First-principles data

[DFT-PBEsol] ordered Zr0.5Ti0.5PdCuAl in P-4m2: atomic volume = 15 Å³ per atom